Crystal  Symmetry  Method  ΔE_f [eV atom⁻¹]
Ba2HfZrSb4  P2/m  DFT-r2SCAN  -0.96